DFT results

Within DFT-HSE06, the Ti-Ta-Al compound TiTaAl6 (P4/mmm) is found to have a theoretical E_gap of 0.00 eV.

Within PBEsol+D3, the lithium bromide LiBr2 (P-1) is found to have a theoretical E_gap of 1.74 eV.

the sodium lanthanum tantalum oxide NaLa2TaO6 (P21/c) was studied in DD-RSH-CAM, where its theoretical E_gap equals 7.11 eV.

Within DFT-HSE06, Ba2YSbO6 (R-3) is found to have a theoretical E_gap of 5.73 eV.

AgGa2Al5 (Fmmm) was studied in DFT-HSE06, where its theoretical E_gap equals 0.00 eV.

Within DD-PBE0, Cs4Br3I (Cmmm) is found to have a theoretical E_gap of 6.78 eV.

Within MS1, the potassium copper chloride KCuCl2 (I-42d) (biaxial ε∥ = +1.5%, (001) plane) is found to have a theoretical E_gap of 1.68 eV.

Within vdW-DF3-opt2, Al3N2P (P3m1) is found to have a theoretical E_gap of 0.00 eV.

Within DFT-HSE06, K3RbGe2As4 (Cm) (+2% strain applied along the [100] axis) is found to have a theoretical E_gap of 1.59 eV.

the calcium aluminum silicide CaAl2Si2 (P63/mmc) was studied in DFT-r2SCAN, where its theoretical E_gap equals 0.00 eV. Experimentally, CaAl2Si2 (CaAl2Si2 type, P-3m1) has a band gap of 0 eV (a metal, no gap).

MgB2C2 (Pnnm) (15 GPa) was studied in DSH, where its theoretical E_gap equals 1.88 eV.

the Mg-Pt-In compound MgPt3In2 (P-3m1) was studied in DFT (LDA), where its theoretical E_gap equals 0.00 eV.

Within DD-r2SCANH, cinnabar (mercury sulfide) (P3221) (+1.5% strain applied along the [0001] axis) is found to have a theoretical E_gap of 2.35 eV. Measurements on unstrained HgS (red HgS, P3121) find a band gap of 2.1 eV.

wurtzite AlAs (P63mc) (+2.4% uniaxial strain along [0001], other dimensions held) was studied in DFT-r2SCAN, where its theoretical E_gap equals 1.96 eV. Experiment gives unstrained AlAs (zinc blende, F-43m) a band gap of 2.2 eV (300 K).

Within DFT-HSE06, ZnSiN2 (I-42d) is found to have a theoretical E_gap of 4.60 eV.

Within DFT-HSE06, the lithium lutetium niobium oxide LiLu2NbO6 (R3) (lattice fixed to that of LiSc2NbO6) is found to have a theoretical E_gap of 5.51 eV.

Within DFT (LDA), boron nitride (Fmm2) (sheared by +4.5% between the [001] and [100] axes) is found to have a theoretical E_gap of 3.21 eV. In the lab, unstrained BN (phase not stated) shows a band gap of 6.4 eV (300 K, indirect).

PbGe4S2Se3 (R3m) was studied in DFT-PBEsol, where its theoretical E_gap equals 0.23 eV.

Within HSE06+D3(BJ), VF5 (Cc) (at 1.5 GPa) is found to have a theoretical E_gap of 5.43 eV.

C6N4 (P21/c) (at 0.5 GPa) was studied in rVV10, where its theoretical E_gap equals 1.95 eV.

Within HISS, Sr2K2NiO2S2 (I4/mmm) (remark: doubtful) is found to have a theoretical E_gap of 1.78 eV.

Within B1WC, the Ta-Ni-Ga compound TaNiGa (F-43m) (biaxial ε∥ = -2%, (001) plane) is found to have a theoretical E_gap of 0.52 eV.

Within revTPSS, RbPbSbBr5Cl (P1) (remark: doubtful: the cells may differ in a second way, such as a distortion that only some of them made, so their differences needn't come from the stated change) is found to have a theoretical E_gap of 2.97 eV.

Within DFT-HSE06, Pb3CdS2Se2 (R3m) (sheared by +2.4% between the [11-20] and [1-100] axes) is found to have a theoretical E_gap of 0.98 eV.